compound	symmetry	method	E_f [eV atom⁻¹]
intermetallic CoNi	Pmma	DFT (r2SCAN)	-0.02
intermetallic Fe3Pt	P4/mbm	DFT (r2SCAN)	-0.17
VMoS4F	P-1	r2SCAN+rVV10	-1.26
InBS3	P61	r2SCAN+rVV10	-0.58